Calculated properties

Compound & Case & Functional & Remark & Static relative permittivity εr (lowest principal value) & Intermediate principal component of the diagonalized static dielectric tensor & Largest eigenvalue of the static dielectric tensor \\
\hline
perovskite SrTiO3 with 1 Sr replaced by Na and 1 Ti by Nb in a supercell of 8 formula units & one quasi-random cell, stress-free, space group Cm, pseudocubic axes a ≤ b ≤ c, single domain at 0 K and fixed strain & DFT (LDA) & the same calculation in r2SCAN+rVV10 missed its lab check; a very soft mode makes the permittivity uncertain along one axis; the cell is polar, so this may be a frozen ferroelectric's response; omits the quantum motion that keeps real SrTiO3 non-polar & 114 & 170 & 253 \\